Q: What does r2SCAN+rVV10 give for Cd₃GeI₈ (R3̄m) ((0001) in-plane biaxial strain of +0.5%)?
A: The strain normal to the (0001) plane is -0.369 %.